Calculations on CrCl (space group Cmcm) with r2SCAN+U yield a density of 3.30 g/cm³. With r2SCAN+U, we obtain for Fe2SbF3 (space group C2, No. 5) a density of 4.78 g/cm³ and an energy above competing phases of 291 meV/atom. With r2SCAN, we obtain for NaLi6NbO6 (space group R-3m) a density of 3.09 g/cm³, an energy above competing phases of 26 meV/atom and a cohesive energy of 4.72 eV/atom. With r2SCAN+rVV10, we obtain for CaC2O4 (space group P42/mnm) a density of 2.45 g/cm³, an energy above competing phases of 148 meV/atom and a cohesive energy of 6.07 eV/atom. Calculations on AgSbP2Se6 (space group P-31c) with r2SCAN+rVV10 yield a density of 5.00 g/cm³, an energy above competing phases of -11 meV/atom and a cohesive energy of 3.11 eV/atom. With r2SCAN, we obtain for LiVH3 (space group R-3c) a density of 2.43 g/cm³ and a cohesive energy of 2.99 eV/atom. With PBEsol, we obtain for RuAl2 (space group I4/mmm, No. 139) a density of 6.27 g/cm³ and a states at Fermi level of 0.08 per eV per atom. Experiment gives RuAl2 (Fddd) a density of 6.206 g/cm³ (X-ray). Calculations on PrAu2Si2 (space group I4/mmm, No. 139) with PBE yield a density of 10.07 g/cm³, an energy above competing phases of -70 meV/atom and a states at Fermi level of 0.26 per eV per atom. Calculations on Ba2Fe2O5 (space group C2) with r2SCAN+rVV10 yield a density of 5.44 g/cm³, an energy above competing phases of 28 meV/atom and a cohesive energy of 5.54 eV/atom. Calculations on MnBe2B2 (space group Immm, No. 71) (non-spin-polarized) with r2SCAN yield a density of 4.12 g/cm³, a cohesive energy of 4.53 eV/atom and a states at Fermi level of 0.395 per eV per atom. Calculations on ThFeB (space group I41md) with r2SCAN yield a density of 9.98 g/cm³, a cohesive energy of 5.67 eV/atom and a states at Fermi level of 0.492 per eV per atom. Calculations on KBS2 (space group C2/m, No. 12) with r2SCAN+rVV10 yield a density of 2.14 g/cm³ and a cohesive energy of 4.29 eV/atom. Calculations on Rb2NaInP2 (space group Ibam, No. 72) with r2SCAN yield a density of 3.51 g/cm³, an energy above competing phases of -65 meV/atom and a cohesive energy of 2.54 eV/atom. Calculations on Hg2OBr (space group C2/c, No. 15) with r2SCAN+D4 yield a density of 8.22 g/cm³. With r2SCAN+D4, we obtain for BiI3 (space group Pnma, No. 62) a density of 5.81 g/cm³ and an energy above competing phases of 89 meV/atom. Experiment gives BiI3 (hexagonal, R-3) a density of 5.8 g/cm³ (298 K). With r2SCAN+rVV10, we obtain for Cs2O (space group Pnma, No. 62) a density of 4.83 g/cm³, an energy above competing phases of 36 meV/atom and a cohesive energy of 2.63 eV/atom. As measured, Cs2O (R-3m) has a cohesive energy of 2.58 eV per atom (heats of formation). As measured, Cs2O (anti-CdCl2 type, R-3m) has a density of 4.6 g/cm³ (powder, directly observed, not X-ray density).